| crystal | symmetry | system | functional | remark | result |
|---|---|---|---|---|---|
| SnPtS4 | P-3m1 | - | rVV10 | - | harmonic average of the effective mass of holes over crystal directions 1.365 m_0 |
| CSnO₄ | C2, no. 5 | - | DFT-LDA | - | harmonic average of the effective mass of holes over crystal directions 2.602 m_0 |
| MgHf₂O₅ | Cmcm, no. 63 | pressure: 2.5 GPa | GGA-PBEsol | doubtful | harmonic average of the effective mass of holes over crystal directions 0.999 m_0 |
| SrSnO₂ | Cmc2₁, no. 36 | - | rVV10 | - | harmonic average of the effective mass of holes over crystal directions 0.456 m_0 |
| Ge₅Si₉ | R3m, no. 160 | ε_[0001] = +1.5%, uniaxial | DFT-LDA | - | harmonic average of the effective mass of holes over crystal directions 0.154 m_0; total energy per atom referenced to zero strain 2.485 meV per atom; σ (uniaxial, tension positive) 2.534 GPa |
| Zn₂InAl₃O₈ | Cm, no. 8 | -4.5% equibiaxial strain in (100) | PBE+D3(BJ) | - | harmonic average of the effective mass of holes over crystal directions 1.814 m_0 |
| Na3AlCSe | Ima2 | - | GGA-PBEsol | - | harmonic average of the effective mass of holes over crystal directions 1.645 m_0 |
| WMo₃S₈ | Imm2, no. 44 | +0.5% equibiaxial strain in (010) | GFN1-xTB (tight binding) | doubtful: it relaxed to a cell whose proportions differ from the given one's by over 8% | harmonic average of the effective mass of holes over crystal directions 0.916 m_0; total energy per atom referenced to zero strain 0.549 meV per atom; average in-plane stress (σ_xx + σ_yy)/2 (tensile > 0) 0.983 GPa |
| K₃InCl₆ | Fm3̄m, no. 225 | pressure: 3 GPa | r²SCAN | doubtful | harmonic average of the effective mass of holes over crystal directions 1.814 m_0 |
| BiSc₃Se₃Te₃ | - | 2D slab | GGA-PBEsol | - | harmonic average of the effective mass of holes over crystal directions 0.349 m_0 |
| Ga₃AlO₆ | Cm, no. 8 | -1.5% equibiaxial strain in (010) | revPBE | doubtful | harmonic average of the effective mass of holes over crystal directions 0.878 m_0 |
| Ag₂Li₃Cl₄Br | R3m, no. 160 | - | GGA-PBE | - | harmonic average of the effective mass of holes over crystal directions 1.594 m_0 |
| CaMg2PBi | P3m1 | +3.6% biaxial strain in the (11-20) plane, other dimensions held | GGA-PBEsol | doubtful: the gap is so narrow that the bands may be inverted | harmonic average of the effective mass of holes over crystal directions 0.153 m_0 |
| Cs₂In₂Br₃F₃ | R3m, no. 160 | +3.6% equibiaxial strain in (0001) | GGA-PBEsol | - | harmonic average of the effective mass of holes over crystal directions 1.305 m_0 |
| thortveitite-type yttrium disilicate | - | +2.25% [010]/[100] shear strain | GGA-PBE | - | harmonic average of the effective mass of holes over crystal directions 2.684 m_0; total energy per atom referenced to zero strain 1.075 meV per atom; τ 1.148 GPa |
| KBe₂BO₃F₂ | R32, no. 155 | +1.6% [112̄0] uniaxial strain, lateral dimensions fixed | GGA-PBEsol | doubtful | harmonic average of the effective mass of holes over crystal directions 2.639 m_0 |
| InGa₄P₅ | R3m, no. 160 | - | GGA-PBEsol | - | harmonic average of the effective mass of holes over crystal directions 0.248 m_0 |
| InBN₂ | P3m1, no. 156 | lattice fixed to that of GaBN₂ | DFT-LDA | - | harmonic average of the effective mass of holes over crystal directions 0.675 m_0 |
| cubic SrTiO3 | Pm-3m | on the lattice of BaTiO3 | AM05 | doubtful | harmonic average of the effective mass of holes over crystal directions 1.166 m_0 |
| LiCuO | Cmme, no. 67 | - | GGA-PBE | - | harmonic average of the effective mass of holes over crystal directions 0.793 m_0 |
| MnCl₂ (manganese(II) chloride) | C2/m, no. 12 | -3% equibiaxial strain in (001) | rev-vdW-DF2 | doubtful | harmonic average of the effective mass of holes over crystal directions 1.667 m_0 |
| cristobalite-like boron phosphate | - | - | BLYP | doubtful | harmonic average of the effective mass of holes over crystal directions 3.963 m_0 |
| HfTiO₄ (hafnium titanate) | Pmn2₁, no. 31 | ε_[010] = -1.5%, uniaxial | GGA-PBEsol | doubtful | harmonic average of the effective mass of holes over crystal directions 4.015 m_0 |
| SnSi₅Ge₆ | C2, no. 5 | +3% [010] uniaxial strain, lateral dimensions fixed | AM05 | - | harmonic average of the effective mass of holes over crystal directions 0.091 m_0; total energy per atom referenced to zero strain 7.711 meV per atom; σ (uniaxial, tension positive) 3.640 GPa |
| Si₃GeAs₄SeO | P1, no. 1 | - | DFT-LDA | doubtful | harmonic average of the effective mass of holes over crystal directions 0.274 m_0 |
| SiO₂ (silica) | Ima2, no. 46 | - | WC | doubtful | harmonic average of the effective mass of holes over crystal directions 4.492 m_0 |
| LuYO₃ | P3m1, no. 156 | - | DFT-LDA | - | harmonic average of the effective mass of holes over crystal directions 0.879 m_0 |
| WO₃ (tungsten trioxide) | P4/nmm, no. 129 | ε_[001] = +2.25%, uniaxial | r2SCAN+rVV10 | doubtful | harmonic average of the effective mass of holes over crystal directions 1.625 m_0 |
| PbNb2O6 | R3 | +0.5% biaxial strain in the (0001) plane | GGA-PBE | - | harmonic average of the effective mass of holes over crystal directions 2.305 m_0; total energy per atom referenced to zero strain 0.315 meV per atom; average in-plane stress (σ_xx + σ_yy)/2 (tensile > 0) 0.905 GPa |
| Cd₃HgS₂Se₂ | Pm, no. 6 | - | GGA-PBE | doubtful: the gap is so narrow that the bands may be inverted | harmonic average of the effective mass of holes over crystal directions 0.114 m_0 |
| CuPt-type InGaP₂ | - | - | PW91 | - | harmonic average of the effective mass of holes over crystal directions 0.135 m_0 |
| Pb4SSe2Te | R3m | -1% biaxial strain in the (0001) plane | GGA-PBE | - | harmonic average of the effective mass of holes over crystal directions 0.132 m_0; total energy per atom referenced to zero strain 1.354 meV per atom; average in-plane stress (σ_xx + σ_yy)/2 (tensile > 0) -0.700 GPa |